Simulation summary

Crystal  Symmetry  Case  Theory  Remark  Result
clean monoclinic HfO2(001) surface  -  surface O atom (bonded to 2 Hf, and to Si of the adsorbate; level with the adsorbate-free surface's top heavy atom) beside intact adsorbed SiF4, coverage 0.95 per nm²  r²SCAN ΔSCF on r²SCAN+rVV10 geometries  its lab check passed, but had no case like this; the surface is metastable, as it has a lower form; at best metastable, as a reacted form is lower; a bond of the surface opens  BE(O 1s) relative to E_vac of the surface prior to adsorption (single-line experimental calibration) 537.43 eV; O 1s binding energy shift relative to the substrate peak 1.38 eV; O 1s XPS shift due to initial-state effects, measured from the substrate's own peak 0.51 eV; O 1s final-state shift vs. the substrate line 0.87 eV
gas-phase protolysis SiH(N(CH3)2)3 + N2H4 → SiH(N(CH3)2)2(NHNH2) + HN(CH3)2  -  -  transition-state theory with Eckart tunneling on ωB97M-V//ωB97X-D3(BJ)  this method missed its lab check on rates  log10 of the bimolecular rate constant in cm³/(molecule·s) at 100 °C (high-pressure limit) -30.2; log10 of the bimolecular rate constant in cm³/(molecule·s) at 200 °C (high-pressure limit) -27.2; log10 of the bimolecular rate constant in cm³/(molecule·s) at 300 °C (high-pressure limit) -25.1; log10 of the bimolecular rate constant in cm³/(molecule·s) at 400 °C (high-pressure limit) -23.6
single Sc adatom on a free-standing pristine 1H-MoTe2 monolayer  -  -  rev-vdW-DF2 on r²SCAN+rVV10 geometries  the same calculation in r2SCAN+rVV10 missed its lab check; at its deepest site the atom has taken the place of one Mo, which it pushed off  E_ads at the most favorable site, referenced to the isolated atom, positive for binding 3.45 eV
wurtzite GaN  P63mc  Ge on Ga's site next to a vacancy of Ga, net spin 1 μB at charge -1 and 0 μB at charge -2  hybrid DFT (HSE06)  from an extrapolated curve; such barriers missed their lab check, and real ones can be far lower  classical h⁺ capture barrier (CCD curve crossing, q_initial = -2) 1.20 eV
ZnSnO3 (amorphous)  -  one H2O molecule  r²SCAN+rVV10  not checked against measurements; a learned potential made the glass; for the intact gas, which may also react with the glass; may be too low, as a cell with no path isn't counted  barrier to permeation (highest point of the easiest path through the glass, relative to the free gas, median from one cell) 2.55 eV; barrier to permeation with zero-point energy (highest point of the easiest path through the glass, relative to the free gas, median from one cell) 2.63 eV
the reaction SiH3Cl* → SiH3* + Cl* on Ru/Si-terminated CsCl-type RuSi(110) precovered with 7.2 Cl per nm²  -  0.97 nm² cell  RPBE//rev-vdW-DF2  the layer rearranges into a higher form than its reference, and a lower one may exist; the saddle has no imaginary mode on a rigid slab; the surface itself rearranges; the reactant is unbound in this method, so this means little  activation energy (Ea) relative to the adsorbed reactant state 1.15 eV
clean Rh(111)  -  reaction RuO4 → RuO3* + O* (dissociative adsorption), 0.99 nm² cell  r²SCAN+rVV10  r2SCAN+rVV10's magnetism here may be an artefact  difference in zero-point energy between the transition state and the adsorbed state -0.03 eV; ΔZPE of the transition state relative to the separated reactants -0.05 eV; zero-point correction to E_ads before reaction -0.02 eV; change in zero-point energy from the separated reactants to the product -0.01 eV
gaseous Si(vinyl)3  -  name: trivinylsilicon  binary-encounter-Bethe (BEB) theory on G0W0 levels//ωB97X-D3(BJ)  not checked against measurements  electron energy at the peak of the ionisation cross section 67 eV
amorphous Al2O3/amorphous In3GaZn2O8 heterostructure  -  Zn atom (bonded to 4 O at 1.92 to 2.26 Å; 2.6 Å from the defect's centre; 0.9 Å into the amorphous In3GaZn2O8 from the interface) at an O vacancy (charge +2; 0.4 Å into the amorphous Al2O3 from the interface) in a stack  PBEsol ΔSCF on HSE06 geometries  atoms' shifts narrowly missed their lab check; one small model of the interface; includes a wider rearrangement of the stack  Zn 2p binding energy shift with respect to the same atom without the defect 0.18 eV; Zn 2p ΔBE, initial-state part (with defect minus without, same atom) 0.18 eV; Zn 2p chemical shift due to final-state effects, relative to the same atom in the defect-free system 0.00 eV
zinc blende ZnS  -  Ge_i migration, path: the lowest for long-range travel, charge 0  DFT (r2SCAN)  a rival form or path lies close; not checked against measurements  migration volume (positive if pressure raises the barrier) -4.2 Å3; lowest slope of migration energy vs. tensile biaxial strain in the (001) plane among hop orientations 6 meV/%; biaxial strain sensitivity of the activation energy for migration, (001) plane, tension positive, signed maximum over orientations 38 meV/%; smallest signed change in migration barrier per unit tensile strain over all orientations, uniaxial stress along [110] -33 meV/%; highest change in migration barrier per unit tensile strain over all orientations, uniaxial stress along [110] 72 meV/%
substitutional H on an O site in amorphous indium germanium oxide (In/Ge = 5/1)  -  mean over sites  HISS + transition-state theory with r²SCAN prefactors  a learned potential made the glass; not checked against measurements; in r2SCAN it would probably ionise first at some sites  order of magnitude (log10) of the per-second rate of the lowest-barrier H hop among the metals at 100 °C, charge state +1 -6.6; order of magnitude (log10) of the per-second rate of the lowest-barrier H hop among the metals at 250 °C, charge state +1 -1.1; order of magnitude (log10) of the per-second rate of the lowest-barrier H hop among the metals at 400 °C, charge state +1 1.9
gallium arsenide (GaAs)  -  F_As center, charge +2, C2v symmetry, atom: the defect's F, with 2 Ga as neighbours  DFT (r2SCAN)  -  Ga–F–Ga valence angle 136 °
a parallel bilayer of GaSe-type AlS on GaS in AbbA CaaC stacking  -  sites lettered from the bottom, anions in capitals, strained to a common lattice  optB86b-vdW  not checked against measurements  calculated VBM–CBM gap 1.85 eV
a shorted capacitor of polar (Pca21) HfO2 (001) between Hf-ended HfN(111) electrodes  -  8 cation planes thick, rock-salt HfN strained to fit the film, abrupt single-domain model, polarization counted from cubic fluorite, planes counted from the interface that the polarization points away from  r²SCAN+rVV10  not checked against measurements; the electrode is strained by up to 5.8%  average cation Bader charge in cation layer 1 2.30 e; average cation Bader charge in cation layer 2 2.65 e; average cation Bader charge in cation layer 3 2.65 e; average cation Bader charge in cation layer 4 2.65 e; average cation Bader charge in cation layer 5 2.66 e; average cation Bader charge in cation layer 6 2.66 e
As atom with a dangling bond and two back bonds to Ga near the boundary between Al2O3 and As-terminated (001) GaAs  -  0.7 Å into the GaAs from interface 1, the upper As-terminated (001) face of GaAs against Al2O3, total charge -1, reaction: As-H + H in a bond of the channel → bare As + H2  DFT (r2SCAN)  one path at one site in one model; the bonds that change differ from those named; the H2 is bound to the site; an end point may not be fully relaxed; more than one step, with one saddle converged; the path dips below its end; not checked against measurements  reverse barrier 0.46 eV
tetragonal (P42/nmc) HfO2 with Mg on 6.25% of the cation sites and Nb on 12.5% of the cation sites  -  stress-free, one quasi-random Hf26Nb4Mg2O64 cell  DFT (r2SCAN)  the same calculation in r2SCAN+rVV10 missed its lab check; the tetragonal cell is distorted, and is tetragonal only on average  ΔE vs. Pca2_1 51.6 meV per formula unit
gas-phase reaction Al(C2H5)(OH)2 + H2O → Al(OH)3 + C2H6  -  -  PW6B95-D3(BJ)//ωB97X-D3(BJ)  the same calculation in ωB97M-V missed its lab check on activation energies  H(TS) − H(separated reactants) at 298 K on the singlet (S = 0) surface -5.1 kJ mol⁻¹
sapphire (Al2O3)  -  (Ca_Al–Si_Al) defect complex, charge -1, spin 1/2, about C1 symmetry, nucleus: O with 3 Al at 1.79 to 1.91 Å, 2.3 Å from the atom with the most spin  DD-PBE0 on HSE06 geometries  this charge is never the stable one  isotropic hyperfine interaction with the oxygen-17 nucleus -88.0 MHz; ¹⁷O dipolar hyperfine coupling T (A∥ = a_iso + 2T) -10.9 MHz; ¹⁷O CQ 2.32 MHz; spin density integrated over the atom's Voronoi cell 0.078 electrons
hexagonal La2O3  P-3m1  Hf on La's site next to a vacancy of O, charge -3, spin 1, on the O site with 4 La at a mean 2.39 Å, about Cs symmetry, nucleus: O with 1 Hf at 2.04 Å and 4 La at 2.36 to 3.16 Å, 4.58 Å from the atom with the most spin, mean of 2 alike  r²SCAN on HSE06 geometries  the ground state is unsure; in a test radical the isotropic part was over 25% off the all-electron value  isotropic hyperfine interaction with the oxygen-17 nucleus -2.04 MHz; ¹⁷O dipolar hyperfine coupling T (A∥ = a_iso + 2T) -1.32 MHz
monoclinic ZrO2  -  Fe_i migration, path: the lowest for long-range travel within one plane, charge 0  DFT-PBEsol  the supercell may bias an open shell's anisotropy; not checked against measurements  ΔP_min, lowest principal value of the transition-state elastic dipole tensor less the orientational average of the ground-state one (P > 0 for expansion) -2.2 eV; intermediate principal value of the saddle-point elastic dipole tensor relative to the orientation-averaged ground state (positive = expansive) 14.3 eV; ΔP_max, largest principal elastic dipole of the transition state after subtracting the orientation-averaged ground-state dipole (positive for dilatation of the crystal) 18.3 eV
amorphous SiO2 surface with 4.1 OH groups per nm²  -  band of the antisymmetric deformation of CH3 bonded to Si (4 modes per cell) at the reacting site after the step O-H* + SiMe3(OMe) → O-SiMe2(OMe)* + CH4, 1.5 nm² cell  rev-vdW-DF2  not checked against measurements; one small patch, and a learned potential made the glass; the product may have lower forms  IR band intensity per simulation cell (electric field along the surface normal) 6.1 km/mol
second transition state in the aqueous cleavage of the Si-O bond of SiH(CH3)2-OSiH3 (a cluster model of a silylated oxide or low-k film) by OH⁻  -  3 further explicit waters, etchant at 1 mol/L, associative path; at this point: Si-O breaks  B3LYP-D4/C-PCM  -  Si-O bond distance (bond to the leaving group) 2.421 Å; imaginary frequency (absolute value) 96 cm^-1
Si  -  (Al_Si–Au_Si) defect complex, charge 0, spin 1, about C3v symmetry, nucleus: Si with 4 Si at 2.36 to 2.37 Å, 5.78 Å from the atom with the most spin, mean of 3 alike  DD-PBE0 on HSE06 geometries  the ground state is unsure  spin density integrated over the atom's Voronoi cell 0.020 electrons
otherwise hydrogen-terminated 4H-SiC(11-20) surface  -  band of the Si-H stretch of SiH bonded to three C (the higher in wavenumber of 2 such; 2 modes per cell) beside the reacting site before the step SiH4(g) → SiH3* + H* (at two bonded surface atoms (bare Si and bare C)), 1.1 nm² cell  r²SCAN+rVV10  not checked against measurements  IR band intensity per simulation cell (electric field along the surface normal) 43 km/mol
aluminum nitride (AlN)  P63mc, no. 186  Se substituting for N at an a-type threading edge dislocation (TED), Burgers vector 1/3⟨11-20⟩, line along [0001], glide plane (1-100), core structure: 4 ring, one defect per 10.0 Å of line  DFT (r2SCAN)  this method missed its lab check in Si; the clean core has a lower form, which was corrected for; the core shifts or is rebuilt, so it depends on the defects' spacing  dislocation binding energy for a Fermi level 0.56 eV above the valence band maximum, positive if attractive 3.46 eV; dislocation binding energy for a Fermi level 3.09 eV above the valence band maximum, positive if attractive 3.87 eV
Ag3Sn intermetallic  Pmmn, no. 59  D0a structure, axes b < c < a, in shear on (010) along [100], other stresses relaxed  DFT (r2SCAN)  -  volumetric strain at a shear strain of 12.1% 0.7 %; volumetric strain at a shear strain of 14% 0.9 %; volumetric strain at a shear strain of 17.5% 1.2 %
interfacial In dangling bond backed by two P and one O, with Cl added, in HfO2 on In-terminated InP(001)  -  1.0 Å into the InP from interface 2, the lower cation-terminated (001) face of InP against HfO2  hybrid DFT (HSE06)  one site in one model; a lower structure may be missing; the passivant also bonds to other atoms; this method missed its lab check  Et − Ev (+2/0), InP 0.49 eV
zirconium silicide (ZrSi2)  Cmcm, no. 63  Ar_i migration, at rest Ar takes a site of Si and pushes that atom out, in the fastest direction, along [100]  r²SCAN + harmonic transition-state theory  not checked against measurements; the small cell strains the saddle, raising its energy; one saddle of the network is mostly a move of host atoms, with an assumed prefactor; most of the impurity would be trapped at vacancies, so a measured diffusivity would be lower; reaching this path from the most stable site may cost more  log10 diffusivity (m²/s, T = 100 °C) -17.8; log10 diffusivity (m²/s, T = 400 °C) -13.0; log10 diffusivity (m²/s, T = 800 °C) -10.8; Arrhenius activation energy Ea of diffusion at 400 °C 0.79 eV; log10 D0 (D0 in m²/s, T = 400 °C) -7.1
the reaction PFO* → PF* + O* on Co(0001)  -  -  optB88-vdW//rev-vdW-DF2  not checked against measurements  ΔrE for separately adsorbed species -0.24 eV
AlH(CH3)2 on the Al/Co-terminated (110) surface of CoAl at an initial Cl coverage of 6.6 atoms nm⁻²  -  0.91 nm² cell  rev-vdW-DF2  this method missed its lab check on clean surfaces; an adsorbed state may be short-lived; it may split as it lands  change in adsorption energy relative to the clean surface (positive = weaker binding) 0.58 eV
[Pt(C2O4)2]2- (solvent: water)  -  square planar, singlet, ligand bound by 4 carboxyl O; ligand, in any protonation state: oxalate  ωB97M-V/SMD//B3LYP-D4 with no outer waters  -  Pt–ligand Wiberg bond order (carboxyl O donor) 0.38
amorphous oxide with a metal composition of In:Ga:Zn = 4:1:1  -  H atom (neighbours In at 1.91 Å (which has 4 O), In at 2.05 Å (5 O); nearest O at 2.70 and 2.85 Å) at an O vacancy holding one H (charge 0; as H on metal; the missing O was bonded to 3 In; nearest metals In at 1.9 Å, In at 2.3 Å, In at 2.8 Å, In at 3.1 Å and Ga at 3.1 Å)  LAK on r²SCAN geometries  a learned potential made the glass; the structure isn't a minimum in HSE06; this form is never the stable one in HSE06  s-orbital spin population in the atom's PAW sphere 0.004 electrons